First-principles data

| Formula | Symmetry | System | Functional | Remark | Result |
|---|---|---|---|---|---|
| hydroxylated hexagonal La2O3(0001), with 10.0 OH per nm² | - | band of the bend of OH bonded to three La (the highest in wavenumber of 3 such; one mode per cell) at the reacting site before the step O-HfCl3* + H2O → O-HfCl2(OH)* + HCl (earlier: HfCl4 binds at O-H and loses Cl as HCl), 1.2 nm² cell | GGA-PBEsol | not checked against measurements; one of several forms of this termination; rough, from few k-points | IR intensity per cell summed over both in-plane directions 200 km/mol |
| SiH3N(CH3)2 adsorbed on Si-terminated PtSi(011) (axes b < a < c) precovered with 3.8 PF3 per nm² | - | 1.58 nm² cell | rev-vdW-DF2 | the layer rearranges into a lower form than its reference | shortest interfacial N–Si bond, adsorbate N to surface Si 1.96 Å; internal C-N bond length of the adsorbate 1.50 Å; internal N-Si bond length of the adsorbate 1.85 Å; length of the longest Si-H bond within the adsorbed species 1.49 Å |
| amorphous multicomponent oxide with In, Ga and Zn cations in a mole ratio of 10:1:1 | - | In atom (bonded to 5 O; 3.84 Å from the defect) at an O vacancy holding two H (charge +2; as one H on metal and a hydroxyl; the missing O was bonded to 2 In and 1 Ga; nearest metals Ga at 1.8 Å, In at 2.0 Å, In at 2.3 Å, In at 3.2 Å and In at 3.5 Å) | r²SCAN | such values missed their lab check, which had only other elements; a learned potential made the glass | QCC C_Q for In-115 225 MHz; electric-field-gradient (EFG) asymmetry η 0.54 |
| CoSi2 | Fm-3m | free-standing 1.13 nm thick (110) film, 6 atomic layers, with 5 N atoms/nm² adsorbed in an ordered layer on the top face | RPBE on rescaled r2SCAN geometries | not checked against measurements | adsorption energy per N atom relative to ½ N2 (negative = bound, no ZPE) 0.32 eV |
| elementary step Ni(cyclo[C(CHCH3)CHCHCHCH])* → Ni* + cyclo[C(CHCH3)CHCHCHCH]* over Ni2Al3(10-11) with Al termination | - | - | harmonic transition-state theory on RPBE//rev-vdW-DF2 | the surface itself rearranges | log10 of the rate constant of the forward reaction in s⁻¹ at 200 °C -2.8; log10 of the rate constant of the forward reaction in s⁻¹ at 300 °C -0.1; log10 of the rate constant of the forward reaction in s⁻¹ at 400 °C 1.9 |
| a-InGaO (In:Ga = 1:2) | - | O atom (bonded to 1 In and 3 Ga; 3.82 Å from the defect) at interstitial H (charge +1; as a hydroxyl; nearest metals Ga at 2.4 Å, In at 2.6 Å, Ga at 3.1 Å, Ga at 3.2 Å and In at 3.2 Å) | r²SCAN | not checked against measurements; a learned potential made the glass; includes a lasting rearrangement of the glass; without the cell's charged background, about 0.2 eV higher per unit of positive charge; with the core hole its sign may differ | ΔEB(O 1s, initial state) with respect to the pristine-film O average 0.15 eV; ΔEB(O 1s, initial state) with respect to the same site in the defect-free cell 0.21 eV |
| amorphous Si3N4 with 4.3 NH2 and 4.3 NH per nm² | - | etch step (*N)2(*NH)Si(OH) + H2O(g) + H2O(g) → (*N)(*NH)Si(OH)2 + *NH + H2O(g) (H2O breaking the Si-N back bond (to *N), with a second H2O as the proton's relay), at the Si that starts bonded to O at 1.64, N at 1.71, N at 1.79 and N at 1.86 Å, whose 1.86 Å bond breaks, 1.16 nm² cell | HSE06-D3(BJ)//r2SCAN+rVV10 | not checked against measurements; its edge-sharing tetrahedra may be unusually reactive; one patch of a glass that a learned potential made; one site of one small amorphous model; the surface is metastable, as it has a lower form | overall reaction energy (isolated reactants to isolated products) -1.77 eV |
| isolated Ni atom dissolved interstitially in an amorphous Si-rich SiN:H dielectric (H atomic fraction 13%) | - | average of the lowest-energy sites of the cells | r²SCAN | not checked against measurements; the glass is a bond-switching model; charge or spin leaves the guest in some cells | (0/-) defect level above the top of the valence band 1.89 eV |
| iridium interstitial in amorphous Y2O3 | - | average of the lowest-energy sites of the cells | r2SCAN+rVV10 on r2SCAN geometries | not checked against measurements; a learned potential made the glass | (3+/2+) defect level above the top of the valence band 1.08 eV; (2+/+) defect level above the top of the valence band 1.77 eV; (+/-) defect level above the top of the valence band 2.86 eV |
| fluorinated m-HfO2(-111) at a coverage of 18.3 F atoms nm⁻² | - | N atom (bonded to 2 C and Hf, and to Hf of the surface) of intact adsorbed HfCp(NMe2)3, θ = 0.76 nm⁻² | r2SCAN+rVV10 | the surface is metastable, as it has a lower form; a bond of the surface opens | smallest bonded N–C distance 1.48 Å; d_max(N–C) 1.50 Å; interatomic distance between bonded N and Hf atoms 2.32 Å; distance from adsorbate N to the bonded surface Hf atom 2.12 Å; height z (z = 0 at the top heavy atom of the adsorbate-free surface) 1.9 Å |
| a free-standing (011) film of 8 cation layers cut from monoclinic (P21/c) Hf0.5Zr0.5O2 | - | Hf and Zr in alternate planes, with 1 × (3 O replaced by 2 N) on each face per 38 Å² cell | r2SCAN+rVV10 | not checked against measurements | mean cation–O bond length for 3-coordinate O on the lower-vacuum-level side 2.15 Å; average Bader charge QB of oxygen with 3 neighbouring cations at the face where the vacuum level is lower -1.35 e |
| hydroxylated wurtzite ZnO(0001) (5.6 bridging OH/nm²) | - | surface Zn atom (bonded to 3 O, and to S of the adsorbate; 1.2 Å below the adsorbate-free surface's top heavy atom) beside the adsorbed product of the step OH* + H2S → SH* + H2O, θ = 0.92 nm⁻² | r2SCAN on r2SCAN+rVV10 geometries | the slab has an unscreened polarization field; the product may have lower forms | Zn Bader charge (ground state) 1.17 e; QTAIM charge of Zn in the presence of the core hole, including the hole's charge 1.73 e |
| a-InZnO (In:Zn = 1:3) | - | Zn atom (bonded to 4 O at 1.99 to 2.10 Å), quenched, defect-free, sample ID 5 | HSE06 on r2SCAN geometries | such values missed their lab check; a learned potential made the glass; the sign means little, as η is near 1 | C_Q(⁶⁷Zn) -16.4 MHz |
| HfSiO4 | I41/amd | Y on Hf's site next to a vacancy of O, charge +1 | r²SCAN | such values missed their lab check, which had only other elements; the frozen core may make Hf's shifts 10 to 20% too large | defect-induced change in the 4f binding energy of one hafnium atom 3.0 Å from the center of the defect (initial-state model, relative to the perfect crystal) 0.48 eV; defect-induced change in the 4f binding energy of one hafnium atom 4.8 Å from the center of the defect (initial-state model, relative to the perfect crystal) 0.45 eV |
| bare MgO(100) | - | one impact of a neutral 35 eV Ar atom, incident along the normal, aimed at a point 0.1 Å from the highest Mg atom, on a line that passes 0.10 Å from Mg at the top and 0.09 Å from O 2.1 Å below the top, slab at 0 K | r2SCAN molecular dynamics | not checked against measurements; the total energy wasn't well conserved; one trajectory, not a mean | E_kin(reflected Ar) 3.23 eV; E_f/Ei of the scattered Ar 9.2 % |
| supported Bi_2 cluster on bare ZrN(100) | - | lowest-energy structure lying parallel to the surface | r2SCAN+rVV10 | - | d_min(Bi-Bi) in the cluster 2.99 Å; nearest-neighbor distance to a surface Zr atom 3.08 Å; net atomic charge summed over the cluster, Bader method -1.30 e; sum of the Hirshfeld spin moments of the cluster atoms 0.0 Bohr magnetons; energy to detach the cluster from the support with its shape held frozen (positive if bound) 3.77 eV |